Computed values

## Ta2AlC (P63/mmc), B hopping between interstitial positions, stable site: B in place of C, C pushed out, slowest path, the [001] direction
PBEsol + harmonic transition-state theory on rescaled r2SCAN geometries and vibrations results
remark: not checked against measurements; the lowest interstitial has a host atom off its site, which may take a high barrier to reach; in the undisturbed crystal it would dissolve less, bind to vacancies more strongly and perhaps move faster; most of the impurity would be trapped at vacancies, so a measured diffusivity would be lower; reaching this path from the most stable site may cost more
log₁₀[D(100 °C)/(m² s⁻¹)]: -60.4
log₁₀[D(400 °C)/(m² s⁻¹)]: -36.1
log₁₀[D(800 °C)/(m² s⁻¹)]: -24.9
Arrhenius activation energy E_a of diffusion at 400 °C: 4.04 eV
log10 of the diffusion pre-exponential factor D_0 (m²/s) at 400 °C: -5.9

## RuSi (Pm-3m), Br hopping between interstitial positions, pathway passes through substitutional Br on the Si site, with the Si atom kicked out
r2SCAN+rVV10 + harmonic transition-state theory on rescaled r2SCAN geometries and vibrations results
remark: not checked against measurements; the small cell strains the interstitial, raising its energy; the small cell strains the saddle, raising its energy; one saddle of the network is mostly a move of host atoms, with an assumed prefactor; the barrier differs much at the rougher settings that chose the path; most of the impurity would be trapped at vacancies, so a measured diffusivity would be lower
log₁₀[D(100 °C)/(m² s⁻¹)]: -22.4
log₁₀[D(400 °C)/(m² s⁻¹)]: -15.5
log₁₀[D(800 °C)/(m² s⁻¹)]: -12.5
Arrhenius activation energy E_a of diffusion at 400 °C: 1.10 eV
log10 of the diffusion pre-exponential factor D_0 (m²/s) at 400 °C: -7.2

## Ti2AlC (P63/mmc), F hopping between interstitial positions, highest-D direction, (001) in-plane
r2SCAN + harmonic transition-state theory results
remark: not checked against measurements; one saddle of the network is mostly a move of host atoms, with an assumed prefactor
log₁₀[D(100 °C)/(m² s⁻¹)]: -19.1
log₁₀[D(400 °C)/(m² s⁻¹)]: -13.4
log₁₀[D(800 °C)/(m² s⁻¹)]: -10.7
Arrhenius activation energy E_a of diffusion at 400 °C: 0.95 eV
log10 of the diffusion pre-exponential factor D_0 (m²/s) at 400 °C: -6.3

## TiSi2 (Cmcm), He hopping between interstitial positions, slowest direction, parallel to [010]
PBEsol + harmonic transition-state theory on rescaled r2SCAN geometries and vibrations results
remark: not checked against measurements; the barrier within one plane is at rougher settings; most of the impurity would be trapped at vacancies, so a measured diffusivity would be lower; reaching this path from the most stable site may cost more
log₁₀[D(100 °C)/(m² s⁻¹)]: -26.4
log₁₀[D(400 °C)/(m² s⁻¹)]: -16.7
log₁₀[D(800 °C)/(m² s⁻¹)]: -12.1
Arrhenius activation energy E_a of diffusion at 400 °C: 1.63 eV
log10 of the diffusion pre-exponential factor D_0 (m²/s) at 400 °C: -4.5

## MoP (P-6m2), B migration by the interstitial mechanism, in the fastest direction, along [001]
RPBE + harmonic transition-state theory on rescaled r2SCAN geometries and vibrations results
remark: not checked against measurements; most of the impurity would be trapped at vacancies, so a measured diffusivity would be lower
log₁₀[D(100 °C)/(m² s⁻¹)]: -16.2
log₁₀[D(400 °C)/(m² s⁻¹)]: -11.8
log₁₀[D(800 °C)/(m² s⁻¹)]: -9.7
Arrhenius activation energy E_a of diffusion at 400 °C: 0.73 eV
log10 of the diffusion pre-exponential factor D_0 (m²/s) at 400 °C: -6.3

## excess fluorine atom in a-Ru80P20, averaged over cells, tunneling neglected
PBEsol + harmonic transition-state theory on rescaled r2SCAN geometries and vibrations results
remark: not checked against measurements; a most stable site has a host atom moved to another place, and a lower one may have been missed; leaves out a cell with no converged saddle; for H in metallic glasses such barriers are mostly above the measured ones; a learned potential made the glass; may be off by several orders of magnitude
diffusion coefficient at 25 °C as log₁₀(D/(m²/s)): -41.1
diffusion coefficient at 100 °C as log₁₀(D/(m²/s)): -34.3
diffusion coefficient at 400 °C as log₁₀(D/(m²/s)): -22.2

## excess fluorine atom in a-TiN, averaged over cells, tunneling neglected
r2SCAN + harmonic transition-state theory results
remark: not checked against measurements; the glass itself settled at a site, which makes this unsure; a most stable site has a host atom moved to another place, and a lower one may have been missed; a cell of the glass isn't fully settled; the settled glass's own saddles weren't calculated, which makes the barrier unsure; for H in metallic glasses such barriers are mostly above the measured ones; a learned potential made the glass; may be off by several orders of magnitude
diffusion coefficient at 25 °C as log₁₀(D/(m²/s)): -64.5
diffusion coefficient at 100 °C as log₁₀(D/(m²/s)): -52.9
diffusion coefficient at 400 °C as log₁₀(D/(m²/s)): -32.4

## MoSi2 (I4/mmm), O hopping between interstitial positions, slowest direction, parallel to [001]
PBEsol + harmonic transition-state theory on rescaled r2SCAN geometries and vibrations results
remark: not checked against measurements
log₁₀[D(100 °C)/(m² s⁻¹)]: -19.6
log₁₀[D(400 °C)/(m² s⁻¹)]: -13.5
log₁₀[D(800 °C)/(m² s⁻¹)]: -10.7
Arrhenius activation energy E_a of diffusion at 400 °C: 1.01 eV
log10 of the diffusion pre-exponential factor D_0 (m²/s) at 400 °C: -5.9

## excess bromine atom in a-W2N, averaged over cells, tunneling neglected
RPBE + harmonic transition-state theory on rescaled r2SCAN geometries and vibrations results
remark: not checked against measurements; a site's energy may be too low, if the glass itself settled; the glass itself settled at a saddle, which makes this unsure; a most stable site has a host atom moved to another place, and a lower one may have been missed; an unconverged hop may be higher; leaves out a cell with no converged saddle; for H in metallic glasses such barriers are mostly above the measured ones; a learned potential made the glass; may be off by several orders of magnitude
diffusion coefficient at 25 °C as log₁₀(D/(m²/s)): -80.4
diffusion coefficient at 100 °C as log₁₀(D/(m²/s)): -65.8
diffusion coefficient at 400 °C as log₁₀(D/(m²/s)): -39.9

## VSi2 (P6222), B migration by the interstitial mechanism, in the fastest direction, along [001]
r2SCAN + harmonic transition-state theory results
remark: not checked against measurements; most of the impurity would be trapped at vacancies, so a measured diffusivity would be lower; reaching this path from the most stable site may cost more
log₁₀[D(100 °C)/(m² s⁻¹)]: -38.4
log₁₀[D(400 °C)/(m² s⁻¹)]: -23.8
log₁₀[D(800 °C)/(m² s⁻¹)]: -17.1
Arrhenius activation energy E_a of diffusion at 400 °C: 2.43 eV
log10 of the diffusion pre-exponential factor D_0 (m²/s) at 400 °C: -5.7

## excess sulfur atom in a-Ru50Ta50, averaged over cells, tunneling neglected
RPBE + harmonic transition-state theory on rescaled r2SCAN geometries and vibrations results
remark: not checked against measurements; the chain of hops may not join up in DFT; mostly host atoms move at a saddle, so the prefactor is poor; for H in metallic glasses such barriers are mostly above the measured ones; a learned potential made the glass; may be off by several orders of magnitude
diffusion coefficient at 25 °C as log₁₀(D/(m²/s)): -43.6
diffusion coefficient at 100 °C as log₁₀(D/(m²/s)): -36.2
diffusion coefficient at 400 °C as log₁₀(D/(m²/s)): -23.1

## NbN (P-6m2), O migration by the interstitial mechanism, in the fastest direction, along [001]
RPBE + harmonic transition-state theory on rescaled r2SCAN geometries and vibrations results
remark: not checked against measurements; a lower path may have been missed; most of the impurity would be trapped at vacancies, so a measured diffusivity would be lower
log₁₀[D(100 °C)/(m² s⁻¹)]: -46.6
log₁₀[D(400 °C)/(m² s⁻¹)]: -28.5
log₁₀[D(800 °C)/(m² s⁻¹)]: -20.1
Arrhenius activation energy E_a of diffusion at 400 °C: 3.01 eV
log10 of the diffusion pre-exponential factor D_0 (m²/s) at 400 °C: -5.9

## excess fluorine atom in a-Ti47N33O20, averaged over cells, tunneling neglected
PBEsol + harmonic transition-state theory on rescaled r2SCAN geometries and vibrations results
remark: not checked against measurements; a site's energy may be too low, if the glass itself settled; a most stable site has a host atom moved to another place, and a lower one may have been missed; the glass itself settled at a site, which makes this unsure; the glass itself settled at a saddle, which makes this unsure; a cell of the glass isn't fully settled; the settled glass's own saddles weren't calculated, which makes the barrier unsure; for H in metallic glasses such barriers are mostly above the measured ones; a learned potential made the glass; may be off by several orders of magnitude
diffusion coefficient at 25 °C as log₁₀(D/(m²/s)): -53.7
diffusion coefficient at 100 °C as log₁₀(D/(m²/s)): -44.3
diffusion coefficient at 400 °C as log₁₀(D/(m²/s)): -27.7